Simulation summary

Calculations on a crystalline Ta3AlC4/alumina gate stack with r2SCAN with HSE06 band edges (remark: a learned potential made the glass; doubtful) yield a barrier height Φ_Bp of 4.614 eV. Calculations on a crystalline MoTi/zirconia gate stack, with 7 O/nm² at the interface with r2SCAN with HSE06 band edges (remark: a learned potential made the glass; doubtful) yield a barrier height Φ_Bp of 4.14 eV. Calculations on WSi on amorphous Al2O3 with r2SCAN with HSE06 band edges (remark: a learned potential made the glass; doubtful) yield a barrier height Φ_Bp of 4.198 eV. With r2SCAN with HSE06 band edges, we obtain for a crystalline beryllium/hafnium oxide gate stack, with 7 O/nm² at the interface (remark: a learned potential made the glass; doubtful) a barrier height Φ_Bp of 4.58 eV.